RPBE//r²SCAN+rVV10 gives the reaction Al* + 3 F* + 2 Hdmae(g) → Al vacancy + AlF(dmae)2(g) + 2 HF(g) (dmae = 2-dimethylaminoethoxide) at a top Al atom (originally bonded to 3 F and 3 O) on fluorinated α-Al2O3(0001), with 10.2 F per nm² (in a rebuilt form of the surface, 1.37 nm² cell) (remark: r2SCAN+rVV10 missed its lab check on which materials etch; the surface has many rebuilt forms, and lower ones may exist) an overall ΔE per removed atom of 2.62 eV. DD-PBE0 on HSE06 geometries gives B on C's site next to Ge on Si's site in 4H-SiC [P63mc] (4H polytype, charge 0, spin 1/2, on the hexagonal site of Si and the quasi-cubic site of C, about C1 symmetry, nucleus: Si with 3 C at 1.89 to 1.90 Å and 1 B at 1.91 Å, 1.91 Å from the atom with the most spin, mean of 2 alike) (remark: the isotropic part lacks core polarization) an isotropic ²⁹Si hyperfine parameter A_iso of 17.8 MHz and an anisotropic part b of the silicon-29 hyperfine interaction (where A∥ = a + 2b) of 0.33 MHz. r²SCAN+rVV10 predicts that InMe3 adsorbed on bare Au(111) (coverage 0.86 per nm², intact) (remark: the real surface's reconstruction is left out; at best metastable, as a reacted form is lower in r2SCAN+rVV10) has a shortest bond from adsorbate In to surface Au of 3.01 Å and a largest change in d(In–C) from the free to the adsorbed molecule of 0.043 Å. r²SCAN+rVV10 gives CHF3 at the θ-TaN(0001) surface, fully NH-terminated on the next N sites (adsorbed as the whole molecule, 1.12 per square nanometre) (remark: an idealized termination) a shortest nonbonded distance from H of the adsorbed species to Ta of the substrate surface of 3.41 Å, a largest change in d(C–F) from the free to the adsorbed molecule of 0.006 Å and a largest change in d(C–H) from the free to the adsorbed molecule of 0.001 Å. r²SCAN+rVV10 gives a (0001) slab in vacuum with 2 cation layers cleaved from bulk wurtzite AlN (space group P6_3mc) (2×2 surface unit cell (33 Å²) with 3 each of OH⁻ and H⁺ adsorbed on the positive and negative sides, respectively) (remark: not checked against measurements; it may have no barrier to the lower form; sensitive to the arrangement of H; only metastable) an electron potential energy in vacuum outside the positive polar surface minus that outside the negative one of 2.13 eV. r²SCAN-D4//ωB97X-D3(BJ) predicts that the gas-phase ligand exchange Ir(acac)(cod) + BCl3 → Ir(cod)Cl + BCl2OC(CH3)(CHC(CH3)(O)) (acac: acetylacetonate, cod: 1,5-cyclooctadiene) (remark: not checked against measurements) has a relative enthalpy ΔH of the singlet TS in step 2 of 2 at 298 K (separated reactants as zero) of -28.3 kJ/mol. r²SCAN+rVV10 predicts that the band of the bend of OH bonded to Si (mixed with the Si-O stretch of OH bonded to Si; motion of the slab's own bonds; the lower in wavenumber of 2 such; 2 modes per cell) at the reacting site after the step O-H* + O-Ru(C5H5)* → (O)2Ru* + CpH (earlier: RuCp2 binds at O-H and loses Cp as CpH) on SiO2 (amorphous, surface OH: 4.1 nm⁻²) (1.5 nm² supercell) (remark: such values missed their lab check in r2SCAN+rVV10; one small patch, and a learned potential made the glass; the product may have lower forms) has a mean harmonic wavenumber weighted by IR intensity of 870 1/cm. HSE06-D3(BJ)//r²SCAN+rVV10 predicts that the etch step (*Ge)Ge(OH)3 + H2O(g) → *GeH + Ge(OH)4(g) (H2O breaking the last Ge-Ge back bond; once the site has reacted with 2 H2O) on (2×1) Ge(100) with one hydrogen atom chemisorbed on each atom of the surface dimers (1.28 nm² supercell) (remark: r2SCAN+rVV10 missed its lab check on barriers; may include the relief of strain in an etched pit) has a reverse activation energy relative to the adsorbed products of 1.40 eV. PBEsol gives migration of the Pt_Zr–Vac_Zr pair in rock salt zirconium nitride [Fm-3m] (path: the lowest for long-range travel) (remark: not checked against measurements) a lowest eigenvalue of the saddle-point elastic dipole tensor relative to the orientation-averaged ground state (positive for lattice expansion) of -3.0 eV, a middle eigenvalue of ΔP = P_saddle − ⟨P_ground state⟩, with ⟨ ⟩ the average over orientations (positive for lattice expansion) of 5.0 eV and a ΔP_max, largest principal elastic dipole of the transition state after subtracting the orientation-averaged ground-state dipole (positive for dilatation of the crystal) of 15.8 eV. binary-encounter-Bethe (BEB) theory on G0W0 levels//ωB97X-D3(BJ) predicts that gaseous AlH(NHtBu) (name: (tert-butylamido)hydridoaluminium) (remark: not checked against measurements) has a total electron ionization cross section at 8 eV of 0.0526 Å², a total electron ionization cross section at 10 eV of 0.596 Å², a total electron ionization cross section at 12 eV of 1.33 Å², a total electron ionization cross section at 15 eV of 3.36 Å², a total electron ionization cross section at 20 eV of 7.57 Å² and a total electron ionization cross section at 30 eV of 13.3 Å². ωB97M-V/SMD//B3LYP-D4 gives the first transition state in the aqueous cleavage of the Sc-O bond of Sc(OH)2(H2O)-OSi(OH)3 (a cluster model of a silicate of Sc) by HCl (3 further explicit waters, etchant at 1 mol/L, its parts already together, a path on which the metal first binds the new group; at this point: Sc-Cl forms) a Sc-O WBO (bond to leaving group) of 0.68, a partial charge on the central Sc from IAO population analysis of 1.38 e, a leaving O atom charge (IAO) of -1.00 e and a Wiberg bond index (WBI) for the incipient Sc–Cl bond of 0.13. r2SCAN gives a Zn atom (neighbours O at 1.93, 1.98 and 2.02 Å; H at 1.69 Å; nearest metal Zn at 2.86 Å; 1.69 Å from the defect) at an O vacancy holding one H (charge 0; as H on metal; the missing O was bonded to 1 Ga and 2 Zn; nearest metals Zn at 1.2 Å, Ga at 1.7 Å, Zn at 2.5 Å, Zn at 3.3 Å and Ga at 3.4 Å) in amorphous ternary oxide containing gallium and zinc in a mole ratio of 1 to 2 (remark: a learned potential made the glass; it may ionize in a larger cell; this form is never the stable one in HSE06) a site-projected s spin magnetisation (PAW sphere) of 0.017 electrons, an on-site p spin magnetisation within the PAW radius of 0.028 electrons and a d-projected spin population within the atomic PAW sphere of 0.014 electrons.